According to DFT (r2SCAN), Ca6Zn5Sn (Immm) has a theoretical electronic band gap of 0.00 eV.